DFT results

Crystal  Case  Theory  Remark  Bulk-based ionization potential (IP) of the surface with higher E_vac [eV]  Ionization energy from the bulk VBM at the surface with the lower vacuum level [eV]
a free-standing (211) film of 5 cation layers cut from antipolar orthorhombic (Pbca) Hf0.5Zr0.5O2  indexed on a 10.0 × 5.2 × 5.1 Å cell, Hf and Zr in alternate planes, at -3% biaxial strain, bare  r2SCAN+rVV10  the same calculation in HSE06 missed its lab check; the k-mesh can miss a band edge  7.72  7.05